a-SiO$_2$ functionalized with OH at 4.1 groups/nm², N atom (in C8H25MoN4; bonded to H, 2 C and Mo) of reacted Mo(NMe2)4 (turned into C8H25MoN4 (with H from the slab, on O)), θ = 0.69 nm⁻²
functional: r2SCAN ΔSCF on r2SCAN+rVV10 geometries
remark: not checked against measurements; one small patch, and a learned potential made the glass; the surface is metastable, as it has a lower form; other products may be lower
core-level N 1s binding-energy shift (relative to N bonded to 2 C and Mo in gaseous Mo(NMe2)4): 1.84 eV
initial-state part of the N 1s shift (relative to N bonded to 2 C and Mo in gaseous Mo(NMe2)4): 1.69 eV
final-state (screening) part of the N 1s shift (relative to N bonded to 2 C and Mo in gaseous Mo(NMe2)4): 0.15 eV

thermal ALD of Rh on Rh(211) from Rh(C2H4)2(acac), then H2O, doses: 10 Pa for 2 s then 100 Pa for 10 s, with 5 s purges, acac: acetylacetonate
functional: a mean-field microkinetic model on r2SCAN+rVV10//rev-vdW-DF2 (worse than guessing on published processes)
remark: this model missed its lab check; every site acts as a step edge in the model; the model has no sink for the precursor's carbon, so any that stays limits growth; saturation is unsure, as dense layers rebuild the surface; the slab's lower magnetic state isn't used; no growth of Rh, with solid C favoured; that may be false, as this functional puts deposition too far uphill; not yet steady
net Rh gain per ALD cycle at a substrate temperature of 100 °C: 0.017 atoms/nm²

amorphous form of Ga$_2$O$_3$, O atom (bonded to 3 Ga; 2.54 Å from the defect) at an O vacancy (charge +2; the missing O was bonded to 3 Ga; nearest metals Ga at 1.7 Å, Ga at 2.0 Å, Ga at 2.0 Å, Ga at 3.0 Å and Ga at 3.5 Å)
functional: DFT-r2SCAN
remark: not checked against measurements; a learned potential made the glass; includes a lasting rearrangement of the glass; without the cell's charged background, about 0.2 eV higher per unit of positive charge; with the core hole its sign may differ
initial-state O 1s binding energy relative to the average for oxygen in the defect-free film: 0.07 eV
initial-state O 1s core-level shift (CLS) from the same atom's binding energy in the pristine structure: -0.02 eV

cyclo[CCCH(O)CHCH] adsorbed on Mo(321)
functional: r2SCAN+rVV10//rev-vdW-DF2
remark: the same calculation in rev-vdW-DF2 missed its lab check
formation energy relative to H$_2$O(g), CH$_4$(g) and H$_2$(g): 4.30 eV

amorphous InGaZnO_x (In/Ga/Zn molar ratio 4/1/1), H atom (neighbours In at 1.85 Å (which has 4 O), In at 2.09 Å (5 O); nearest O at 2.79 and 2.82 Å) at interstitial H (charge -1; as H on metal; nearest metals In at 1.9 Å, In at 2.1 Å, In at 2.9 Å, In at 3.0 Å and Zn at 3.4 Å)
functional: DFT-r2SCAN
remark: such values missed their lab check, which had only other elements; a learned potential made the glass; usually not the lowest form at this charge
nuclear quadrupole coupling constant C_Q of ²H: 0.059 MHz
η$_Q$: 0.11

gaseous SiS, name: silicon monosulfide
functional: binary-encounter-Bethe (BEB) theory on Hartree-Fock orbitals with an ωB97M-V threshold
remark: not checked against measurements
Maxwellian electron-impact ionization rate coefficient at T$_e$ = 2 eV: 3.6e-16 m³/s
Maxwellian electron-impact ionization rate coefficient at T$_e$ = 3 eV: 2.7e-15 m³/s
Maxwellian electron-impact ionization rate coefficient at T$_e$ = 5 eV: 1.6e-14 m³/s
Maxwellian electron-impact ionization rate coefficient at T$_e$ = 10 eV: 6.8e-14 m³/s

O vacancy near the interface of amorphous Al$_2$O$_3$ on bixbyite In$_2$O$_3$(001), 4.7 Å into the bixbyite In2O3 from interface 1, at a site bonded to 4 In
functional: DFT-HSE06
remark: one site in one model; this method missed its lab check
effective Hubbard correlation energy U of the defect at charge +1: 0.12 eV

gas-phase dissociative electron attachment e⁻ + AlMe2(AsH3) → AlMe(AsH3) + CH3⁻
functional: B2GP-PLYP-D3(BJ)//ωB97X-D3(BJ)
remark: not checked against measurements
0 K thermochemical limit for the reaction: 2.10 eV

gallium monoarsenide, erbium-for-gallium substitution, N$_{defect}$ = 1E+20 cm-3, zero defect charge
functional: r2SCAN + T-matrix and Boltzmann transport
remark: this method missed its lab check
relative reduction in κ$_{ph}$ (300 K): 53 %
defect contribution to the thermal resistivity at 300 K: 26 m K/kW

cubic Y$_3$Ni$_6$Al$_2$ (Im$\bar{3}$m), geometry optimized at the r²SCAN level
functional: PBEsol + Boltzmann transport with a constant mean free path
remark: not checked against measurements
orbital MR (B ⊥ I, Bλ = 100 T nm, three-axis average): 4.3 %
orbital MR (B ⊥ I, Bλ = 1000 T nm, three-axis average): 76 %
three-axis-averaged longitudinal orbital magnetoresistance at Bλ = 100 T·nm: 2.5 %
three-axis-averaged longitudinal orbital magnetoresistance at Bλ = 1000 T·nm: 31 %

bare Ru(0001), reaction Ru(chd)(CO)3 → C9H7O3Ru* + H* (by C-H scission; Ru(chd)(CO)3 = tricarbonyl(1,3-cyclohexadiene)ruthenium) at a full inhibitor layer of acetic acid (bound by AcOH → C2H3O2* + ½ H2; 7.6 per nm²), less one molecule per cell,, 1.57 nm² cell
functional: r2SCAN+rVV10
length of the reacting C–H bond in the transition-state structure: 1.91 Å
length of the reacting H–Ru bond in the transition-state structure: 1.75 Å
length of the reacting C–Ru bond in the transition-state structure: 4.34 Å

gaseous SiH(NCO), name: hydrido(isocyanato)silicon
functional: ωB97M-V without VV10//ωB97X-D3(BJ)
remark: not checked against measurements
static isotropic electronic polarizability α$_{iso}$: 8.17 Å3

cleavage of hydrogen from surface-bound CHNH$_2$, with CHNH and H both staying adsorbed, on Al$_3$Ta(110) terminated by aluminum
functional: harmonic transition-state theory on r2SCAN+rVV10//rev-vdW-DF2
remark: the same calculation in rev-vdW-DF2 missed its lab check on barriers
log₁₀ of the forward rate constant k$_f$ (s⁻¹) at 200 °C: -1.5
log₁₀ of the forward rate constant k$_f$ (s⁻¹) at 300 °C: 1.1
log₁₀ of the forward rate constant k$_f$ (s⁻¹) at 400 °C: 2.9
lg(k$_{rev}$/s⁻¹) at 300 °C, site-normalised, unit coverages: 1.6

amorphous Si3N4 with 4.3 NH2 and 4.3 NH per nm², reaction N-H* + Ru(EtCp)2 → N-Ru(EtCp)* + EtCpH (Ru(EtCp)2 = bis(ethylcyclopentadienyl)ruthenium), 1.16 nm² cell, gas at 10 Pa
functional: transition-state theory on rev-vdW-DF2//r2SCAN+rVV10
remark: this method missed its lab check on sticking probabilities; a higher saddle may lie on the way; a lower path may exist; crowded by its periodic images; its edge-sharing tetrahedra may be unusually reactive; one patch of a glass that a learned potential made; the slab has a lower form
Arrhenius activation energy at 250 °C, relative to the adsorbed state: 2.29 eV
log10[k(250 °C)/s⁻¹] for the adsorbed precursor state reacting: -9.8

gas-phase abstraction Ru(dmbd)(CO)3 + NH2 → Ru(CH3C(CH2)C(CH2)CH2)(CO)3 + NH3, dmbd: 2,3-dimethylbutadiene
functional: PW6B95-D3(BJ)//ωB97X-D3(BJ)
remark: the same calculation in ωB97M-V missed its lab check on activation energies
ΔH‡ (298 K, doublet path, vs. separated reactants): 16.7 kJ mol⁻¹

V_O in a-In-Ga-Zn-O (In:Ga:Zn = 4:2:3), 23 sampled electron trap sites, E$_F$ at the CBM
functional: HISS
remark: a learned potential made the glass; not checked against measurements
fraction of sites where charge state 0 has the lowest formation energy: 57 %
fraction of sites where charge state +2 has the lowest formation energy: 43 %

cleavage of hydrogen from surface-bound Si$_2$H$_6$, with SiH$_3$SiH$_2$ and H both staying adsorbed, on Mo$_3$Si(110) terminated by silicon
functional: harmonic transition-state theory on optB88-vdW//rev-vdW-DF2
remark: the same calculation in rev-vdW-DF2 missed its lab check on barriers; the barrier may be too low, as DFT didn't follow the whole path
log10 γ at 300 °C, γ = reaction probability per gas-surface collision: 0.0

a 5-layer stack of MoSe2 in AbA BcB AbA BcB AbA stacking, sites lettered from the bottom, anions in capitals
functional: optB86b-vdW
remark: not checked against measurements
interplanar spacing across the van der Waals gap between layers 1 and 2 from the bottom: 3.167 Å
interplanar spacing across the van der Waals gap between layers 2 and 3 from the bottom: 3.169 Å
interplanar spacing across the van der Waals gap between layers 3 and 4 from the bottom: 3.169 Å
interplanar spacing across the van der Waals gap between layers 4 and 5 from the bottom: 3.167 Å

the gas-phase reaction CH3CHO → CH3CO + H
functional: RPBE//PBE0-D3(BJ)
remark: not checked against measurements
heat of reaction, ΔH, at 298 K: 345.2 kJ mol⁻¹

amorphous HfO$_2$ with 6.7 OH per 100 Å² of surface, reaction O-H* + HfCp(NMe2)3 → O-Hf(C5H5)(NMe2)2* + HNMe2 (HfCp(NMe2)3 = (cyclopentadienyl)tris(dimethylamido)hafnium) at a full inhibitor layer of butanoic acid (bound by nPrCOOH + OH* → C4H7O2* + H2O; 5.0 per nm²), supercell area of 1.19 nm²
functional: HSE06-D3(BJ)//r2SCAN+rVV10
remark: not checked against measurements; from a constrained structure, not a true saddle; one patch of a glass that a learned potential made
transition-state level, with the zero of energy at the separated reactants: 8.19 eV
barrier height measured from the adsorbed state: 8.96 eV
increase in TS energy caused by the inhibitor, relative to the uninhibited surface, each at its best site: 9.94 eV

4H-SiC(0001), with one OH on each top Si atom, after replacing 6.1 OH per nm² by Cl, removal of one surface atom as CCl4(g), 0.98 nm² cell
functional: RPBE//r2SCAN+rVV10
remark: not checked against measurements; an upper bound; on the hexagonally stacked one of this polytype's two terraces; the starting surface has a lower form
E$_{rem}$, lowest value among the sites found, any ligands sourced from the surface: 10.57 eV

clean p(2×2) Si(100) with tilted (buckled) surface dimers and adsorbed SiH$_3$, molecular adsorbate, areal density 0.85 nm⁻²
functional: HSE06-D3//r2SCAN+rVV10
remark: the same calculation in r2SCAN+rVV10 missed its lab check; at best metastable, as a reacted form is lower in r2SCAN+rVV10
energy of adsorption, negative when adsorption is favorable: -2.90 eV

an O vacancy in amorphous Ga-Zn oxide (Ga:Zn = 2:1), 168-atom sample no. 5
functional: DD-PBE0
remark: a learned potential made the glass; not checked against measurements; a lower path may be missing
effective long-range hopping barrier with the deepest site as energy zero, charge +2: 1.54 eV

perovskite-type SrTiO$_3$/LaScO$_3$ superlattice with (111) interfaces, 1/1 cation-layer stacking, stress-free Pc structure
functional: r2SCAN+rVV10
remark: not checked against measurements
O-projected weight of the valence band edge: 0.95
normalised weight w_Ti at the conduction band edge: 0.73
normalised weight w_Sc at the conduction band edge: 0.13
normalised weight w_La at the conduction band edge: 0.06
normalised weight w_O at the conduction band edge: 0.06

HCl attack on a GeCl$_2$(OH)-OGeH$_3$ cluster representing GeO$_2$ with Ge–O bond rupture in aqueous medium, associative route in 1 M pre-associated etchant with 3 extra explicit solvent waters
functional: ωB97M-V/C-PCM//B3LYP-D4
remark: this method missed its lab check; in ωB97M-V/SMD it lies below a neighboring minimum, so is no barrier from that side
G$_{rel}$ of the 2nd TS (H transfer, 25 °C, reference: reactants at infinite separation): 25.2 kJ mol⁻¹

Co(0001) (clean surface), ordered monolayer of the alkyne C6H10 (R-C≡CH → RCC* + ½ H2, R = butyl), packing density 3.81 molecules/nm², 1 per supercell
functional: rev-vdW-DF2
remark: not checked against measurements
reaction energy per molecule relative to the uncoated surface and gas-phase molecules (negative = favorable): -2.32 eV
area-normalised energy of reaction between the uncoated substrate and the vapour (negative when exothermic): -8.8 eV/nm²
WF of the uncoated surface: 5.23 eV

short-circuited Mo(110)/Pca2_1-Hf$_{0.5}$Zr$_{0.5}$O$_2$(001)/Mo(110) heterostructure, 8 cation planes thick, ordered alloy, bcc Mo strained to fit the film, abrupt single-domain model, polarization counted from cubic fluorite, with 1/2 O removed for each outermost cation at its top interface, at the bottom electrode
functional: r2SCAN+rVV10
remark: this method missed its lab check; includes any change in the interface's bonding
n-type SBH difference between polarization states (away from minus toward the electrode): 0.13 eV
Φ$_n$(P away from electrode) − Φ$_n$(P toward electrode), scaled to a thick film: 0.14 eV
λ$_{eff}$: 0.012 Å

reaction H2* → 2 H* on Al-terminated θ-CuAl2(001) precovered with 2.7 (Cp) per nm², A = 1.83 nm²
functional: r2SCAN+rVV10//rev-vdW-DF2
remark: the same calculation in rev-vdW-DF2 missed its lab check on clean surfaces' barriers; the clean surface's cell may differ in width
E$_{TS}$(covered) − E$_{TS}$(clean), both relative to the gas phase: 0.31 eV

hydrogenated amorphous silicon (a-Si:H) containing 10% hydrogen (H$_{12}$Si$_{108}$ supercell), reaction Si-Si + HF → Si-F + H-Si of one molecule with one Si-Si bond, at a 2.37 Å bond chosen as representative, where the Si under attack is bound to 4 Si and the departing Si to 4 Si, the latter's back bonds at 90°, 96° and 116° to the bond
functional: r2SCAN+rVV10
remark: barely checked against measurements; a learned potential made the glass; some cells of the glass have a lower form; probably about 0.2 eV too low, to judge by coupled cluster on molecules; the highest of 2 saddles
TS energy (relative to the isolated molecule and bare glass): 1.28 eV

NH$_3$-assisted hydrolysis of the Zr–O bond in the ZrO$_2$ cluster model Zr(OH)$_3$-OZr(OH)$_3$ in aqueous solution, 3 more waters included explicitly, 1 mol dm⁻³ etchant, proceeds by hydrolysis
functional: r2SCAN-D4/SMD//B3LYP-D4
remark: this method missed its lab check; the change with temperature is unreliable; rough, as its top isn't a saddle; the metal has fewer neighbors than in many solids, so may react far more easily than its film; the metal may hold too few waters; ωB97M-V's barriers on metals are below measured ones; forms with a further bridge, which can be much lower, were left out
log10 of the Eyring rate constant per bond (s⁻¹) at 80 °C and 1 M etchant: 7.0

uncoated TiN(100) substrate, ordered monolayer of the phosphonic acid C10H6F17O3P (R-PO(OH)2 → RPO3* + H2, R = 1H,1H,2H,2H-perfluorodecyl), packing density 2.8 molecules/nm², 1 per supercell
functional: BEEF-vdW on rev-vdW-DF2 geometries
remark: this kind of calculation missed its lab check; such changes were mostly too negative
change in work function after coating (Δφ): 2.53 eV

Si$_2$* -> 2 Si* on Al-terminated Al$_3$Ti(110)
functional: harmonic transition-state theory on r2SCAN+rVV10//rev-vdW-DF2
remark: the same calculation in rev-vdW-DF2 missed its lab check on barriers
log₁₀ of the forward rate constant k$_f$ (s⁻¹) at 200 °C: 9.9
log₁₀ of the forward rate constant k$_f$ (s⁻¹) at 300 °C: 10.4
log₁₀ of the forward rate constant k$_f$ (s⁻¹) at 400 °C: 10.8
lg(k$_{rev}$/s⁻¹) at 300 °C, site-normalised, unit coverages: 8.1